DFT results

CsPbO(CO3) (space group Cm) by r2SCAN+rVV10 => net moment 0.00 μB per atom
Ti$_{3}$Pd$_{3}$GeP$_{2}$ (space group #189) by DFT-r2SCAN => shear modulus 78 GPa, Young's modulus 203 GPa